Calculated properties

Pt(111) [Fm-3m]/Rb2TeCl6(111) [Fm-3m] stack; r²SCAN+rVV10 (remark: this method failed a lab check: work of separation); ideal work of separation: 0.506 J/m²